Compound, Symmetry, lab value, Method, Result
Ga6W11Te5Se6S17, P3, -, r2SCAN+rVV10, ρ_calc 7.04 g/cm3; energy relative to the most stable decomposition products 59 meV per atom; cohesive energy Ec 4.92 eV atom⁻¹
Nb8V2Re4O7, P4/mmm, -, DFT (r2SCAN), ρ_calc 10.33 g/cm3; energy relative to the most stable decomposition products 59 meV per atom; cohesive energy Ec 6.83 eV atom⁻¹; total density of states (TDOS) at EF 0.37 per eV per atom
LuRuSi3, Cmmm, -, DFT (r2SCAN), ρ_calc 6.92 g/cm3; energy relative to the most stable decomposition products 111 meV per atom; cohesive energy Ec 5.50 eV atom⁻¹; total density of states (TDOS) at EF 0.51 per eV per atom
ZnNi2O4, I41/amd, -, r2SCAN+U, ρ_calc 5.93 g/cm3; energy relative to the most stable decomposition products -17 meV per atom
Se2S, C2, -, DFT (r2SCAN), ρ_calc 3.67 g/cm3; energy relative to the most stable decomposition products 36 meV per atom; cohesive energy Ec 2.63 eV atom⁻¹
Rb3BaYZrSb4, P1, -, DFT (r2SCAN), ρ_calc 4.02 g/cm3; energy relative to the most stable decomposition products 55 meV per atom; cohesive energy Ec 3.28 eV atom⁻¹
La3Ag, Pm-3m, -, r2SCAN+rVV10, ρ_calc 7.15 g/cm3; energy relative to the most stable decomposition products 152 meV per atom; cohesive energy Ec 3.95 eV atom⁻¹; total density of states (TDOS) at EF 1.16 per eV per atom
Li3MgCu2Si2, P-4m2, -, DFT (r2SCAN), ρ_calc 3.62 g/cm3; energy relative to the most stable decomposition products 33 meV per atom; cohesive energy Ec 3.18 eV atom⁻¹; total density of states (TDOS) at EF 0.19 per eV per atom
ordered Mg0.5Zn0.5BeTe2, I-4, -, DFT (r2SCAN), ρ_calc 4.82 g/cm3; energy relative to the most stable decomposition products 30 meV per atom; cohesive energy Ec 3.09 eV atom⁻¹
FeNiB2, Pmc21, -, revTPSS, ρ_calc 7.37 g/cm3; total density of states (TDOS) at EF 0.06 per eV per atom
Sr8Ti8N15, P-4m2, -, DFT (r2SCAN), ρ_calc 4.62 g/cm3; energy relative to the most stable decomposition products 20 meV per atom; cohesive energy Ec 5.55 eV atom⁻¹; total density of states (TDOS) at EF 0.08 per eV per atom
Ge2Si2OS7, I41/a, -, DFT (r2SCAN), ρ_calc 2.51 g/cm3; energy relative to the most stable decomposition products 50 meV per atom; cohesive energy Ec 4.20 eV atom⁻¹
CrGeO4, Cmmm, -, DFT (r2SCAN), ρ_calc 5.53 g/cm3; cohesive energy Ec 5.09 eV atom⁻¹; total density of states (TDOS) at EF 0.096 per eV per atom
Cs2HfWB2O9, P212121, -, DFT (r2SCAN), ρ_calc 4.89 g/cm3; energy relative to the most stable decomposition products 22 meV per atom; cohesive energy Ec 6.31 eV atom⁻¹
Mg4Si6O6N6Te, P-43m, -, DFT (r2SCAN), ρ_calc 3.03 g/cm3; energy relative to the most stable decomposition products 99 meV per atom; cohesive energy Ec 5.58 eV atom⁻¹
LaCrOS2, Pnma, -, DFT (r2SCAN), ρ_calc 5.09 g/cm3; energy relative to the most stable decomposition products -26 meV per atom; cohesive energy Ec 5.52 eV atom⁻¹
AgTe2, P-3m1, -, optB86b-vdW, ρ_calc 7.59 g/cm3; energy relative to the most stable decomposition products 24 meV per atom; total density of states (TDOS) at EF 0.50 per eV per atom
thallous fluoride (TlF), Fm-3m, TlF (Pbcm): density = 8.23 g/cm³ (277 K), optB86b-vdW, ρ_calc 8.52 g/cm3; energy relative to the most stable decomposition products 34 meV per atom
Cu2CdSiO4, I-42m, -, DFT (r2SCAN), ρ_calc 5.75 g/cm3; energy relative to the most stable decomposition products 177 meV per atom; cohesive energy Ec 4.60 eV atom⁻¹; total density of states (TDOS) at EF 0.30 per eV per atom
MgBeSiS4, I-4, -, DFT (r2SCAN), ρ_calc 2.25 g/cm3; energy relative to the most stable decomposition products 53 meV per atom; cohesive energy Ec 4.26 eV atom⁻¹
BIT (Bi4Ti3O12), I-43d, "Bi4Ti3O12 (orthorhombic, Aea2): density = 7.85 g/cm³", DFT (PBEsol), ρ_calc 6.31 g/cm3; energy relative to the most stable decomposition products 52 meV per atom
SnVF8, Pmna, -, r2SCAN+U+rVV10, ρ_calc 4.18 g/cm3; energy relative to the most stable decomposition products 26 meV per atom
tungsten digermanide (WGe2), I4/mmm, "density = 12.1 g/cm³ (MoSi2 type, X-ray density, Ge-rich limit of homogeneity range, X-ray powder diffraction)", DFT (r2SCAN), ρ_calc 12.10 g/cm3; energy relative to the most stable decomposition products 127 meV per atom; cohesive energy Ec 5.12 eV atom⁻¹; total density of states (TDOS) at EF 0.19 per eV per atom
aluminum orthovanadate (AlVO4), P-1, -, DFT (r2SCAN), ρ_calc 4.25 g/cm3; cohesive energy Ec 6.07 eV atom⁻¹
NaGaBiSb3, Pnma, -, r2SCAN+rVV10, ρ_calc 6.03 g/cm3; cohesive energy Ec 2.73 eV atom⁻¹
Ti2Fe2Ir2ZnSi, P4mm, -, DFT (r2SCAN), ρ_calc 11.20 g/cm3; energy relative to the most stable decomposition products 77 meV per atom; cohesive energy Ec 5.46 eV atom⁻¹
ErYSe2, P4/mmm, -, DFT (r2SCAN), ρ_calc 7.36 g/cm3; energy relative to the most stable decomposition products 10 meV per atom; total density of states (TDOS) at EF 0.48 per eV per atom
Pd7Zn8, Immm, -, DFT (r2SCAN), ρ_calc 10.09 g/cm3; energy relative to the most stable decomposition products 7 meV per atom; cohesive energy Ec 3.26 eV atom⁻¹; total density of states (TDOS) at EF 0.22 per eV per atom
LaRh3Ga2, P6/mmm, -, DFT (r2SCAN), ρ_calc 9.29 g/cm3; energy relative to the most stable decomposition products -70 meV per atom; cohesive energy Ec 5.19 eV atom⁻¹; total density of states (TDOS) at EF 0.53 per eV per atom
BaPdSi3, I4mm, -, DFT (r2SCAN), ρ_calc 5.46 g/cm3; energy relative to the most stable decomposition products 28 meV per atom; cohesive energy Ec 4.53 eV atom⁻¹; total density of states (TDOS) at EF 0.35 per eV per atom
Cu2MgO4, I41/a, -, r2SCAN+U, ρ_calc 5.33 g/cm3; energy relative to the most stable decomposition products 3 meV per atom
HfGeTe4, P21/m, "HfGeTe4 (orthorhombic, Cmc21): density = 7.35 g/cm³ (113 K, X-ray density)", rev-vdW-DF2, ρ_calc 6.42 g/cm3; energy relative to the most stable decomposition products 27 meV per atom